Task: estimate the r²SCAN result for Fe₂Pr₂O₃S₂ (space group I4/mmm).
Answer: antiferromagnetic ordering temperature in the absence of 4f moments 118 K, molecular-field ordering temperature without the contribution of the 4f moments 295 K, Curie–Weiss temperature excluding 4f moments -78 K, total magnon bandwidth W_mag 52 meV and highest magnon speed 15 km s⁻¹

Q: What does r²SCAN+U give for ErCu(TeO3)2Cl (space group P21/c)?
A: The antiferromagnetic ordering temperature in the absence of 4f moments is 2.7 K, the molecular-field ordering temperature without the contribution of the 4f moments is 13 K and the Curie–Weiss temperature excluding 4f moments is -13 K.

Q: What does r²SCAN give for NiNd₂O₄ (space group P4₂/ncm)?
A: The antiferromagnetic ordering temperature in the absence of 4f moments is 241 K, the molecular-field ordering temperature without the contribution of the 4f moments is 532 K, the Curie–Weiss temperature excluding 4f moments is -489 K, the total magnon bandwidth W_mag is 156 meV and the highest magnon speed is 64 km s⁻¹.

Task: estimate the r²SCAN result for SmCoGa2 (space group Cmmm).
Answer: antiferromagnetic ordering temperature in the absence of 4f moments 398 K, molecular-field ordering temperature without the contribution of the 4f moments 704 K, Curie–Weiss temperature excluding 4f moments -386 K and total magnon bandwidth W_mag 469 meV

Q: What does r²SCAN+U give for BaNdCuO₅B (space group P4bm) (remark: Some of its fitted couplings may be false, so none of these values can be relied on)?
A: The antiferromagnetic ordering temperature in the absence of 4f moments is 178 K, the molecular-field ordering temperature without the contribution of the 4f moments is 584 K, the Curie–Weiss temperature excluding 4f moments is -755 K, the total magnon bandwidth W_mag is 458 meV and the highest magnon speed is 130 km s⁻¹.

Q: What does r²SCAN give for Ho6Co2Ga (space group Immm)?
A: The antiferromagnetic ordering temperature in the absence of 4f moments is 65 K, the molecular-field ordering temperature without the contribution of the 4f moments is 288 K and the Curie–Weiss temperature excluding 4f moments is 255 K.

Q: What does r²SCAN+U give for PtCoPr₂O₆ (space group P2₁/c)?
A: The antiferromagnetic ordering temperature in the absence of 4f moments is 7.5 K, the molecular-field ordering temperature without the contribution of the 4f moments is 11 K, the Curie–Weiss temperature excluding 4f moments is -2.5 K, the total magnon bandwidth W_mag is 2.7 meV, the highest magnon speed is 1.2 km s⁻¹ and the minimum magnon velocity v_min is 0.40 km s⁻¹.

Q: What does r²SCAN+U give for ErCuTe₂O₆Br (space group P2₁/c)?
A: The antiferromagnetic ordering temperature in the absence of 4f moments is 2.9 K, the molecular-field ordering temperature without the contribution of the 4f moments is 15 K and the Curie–Weiss temperature excluding 4f moments is -15 K.